First-principles data

Calculations on interstitial H in Mg₈B₅N₁₀I (Imma, no. 74) (at the defect's most favorable μ limit) with r²SCAN with HSE06 band edges yield a formation energy with Fermi level in mid gap of 1.06 eV.

Calculations on F on Se's site in CsAsSe2 (Pbca) (site 8c at 0.14 0.03 0.42, in the growth that favours it most) with r²SCAN+rVV10 with HSE06 band edges yield a formation energy with Fermi level in mid gap of 1.02 eV.

Calculations on N vacancy in Tb3ONSe2 (C2/m) (in the growth that favours it most) with r²SCAN with HSE06 band edges (remark: further charges may be stable) yield a formation energy with Fermi level in mid gap of 0.06 eV.

Calculations on K replacing Ba in BaCaZnP₂ (Cmc2₁, no. 36) (at the defect's most favorable μ limit) with r²SCAN+rVV10 with HSE06 band edges yield a formation energy with Fermi level in mid gap of 0.08 eV.